Computed values

Task: estimate the r2SCAN meta-GGA result for hexagonal Mn5Dy12C15 in P-62m, hexagonal.
Answer: elastic stiffness C11 253 GPa, elastic stiffness C12 64.7 GPa, elastic stiffness C13 40.9 GPa, elastic stiffness C33 268 GPa and elastic stiffness C44 48.9 GPa

Q: What does r2SCAN meta-GGA give for tetragonal GaPtRuHf in I-4m2, tetragonal?
A: The elastic stiffness C11 is 281 GPa, the elastic stiffness C12 is 184 GPa, the elastic stiffness C13 is 165 GPa, the elastic stiffness C33 is 311 GPa, the elastic stiffness C44 is 92.2 GPa and the elastic stiffness C66 is 147 GPa.

Q: What does r2SCAN+rVV10 give for monoclinic C16H6CoN10 in P21/c, monoclinic?
A: The elastic stiffness C44 is 7.3 GPa, the elastic stiffness C55 is 13.0 GPa, the elastic stiffness C66 is 7.5 GPa, the elastic stiffness C15 is -6.5 GPa, the elastic stiffness C25 is -7.9 GPa and the elastic stiffness C35 is -13.2 GPa.

Q: What does r2SCAN meta-GGA give for monoclinic V6SiC3 in P21/m, monoclinic?
A: The elastic stiffness C46 is -14.7 GPa.